{"compound": "CoPtSi", "space_group": "F-43m", "system": "(110) surface, 9.6 Å film", "method": "MS-B86bl", "theoretical bandgap [eV]": 0.00}
{"compound": "tetragonal cesium uranate (Cs2UO4)", "space_group": "I4/mmm", "system": "(100) facet, t_film = 10.9 Å", "method": "HSE06", "theoretical bandgap [eV]": 2.97}
{"compound": "tetragonal Y6In3O2(101)", "space_group": "I4/mmm", "system": "t_film = 13.7 Å", "method": "HSE06", "theoretical bandgap [eV]": 0.00}
{"compound": "monoclinic HfSn4SSe9", "space_group": "Cm", "system": "2D sheet, 1L nanosheet", "method": "r2SCAN+D3(BJ)", "theoretical bandgap [eV]": 0.64}
{"compound": "trigonal Y3Co2(0001)", "space_group": "P-3m1", "system": "t_film = 11.6 Å", "method": "HSE06", "theoretical bandgap [eV]": 0.00}
{"compound": "Zr3In", "system": "(0001) slab, ~10 Å thick, outermost In replaced by Pb", "method": "HISS", "theoretical bandgap [eV]": 0.00}
{"compound": "tetragonal Ba4Mg5Y(110)", "space_group": "P4/mmm", "system": "t_film = 8.7 Å", "method": "HSE06", "theoretical bandgap [eV]": 0.00}
{"compound": "orthorhombic Cu5Hg2Ga", "space_group": "Fmmm", "method": "mBEEF", "theoretical bandgap [eV]": 0.00}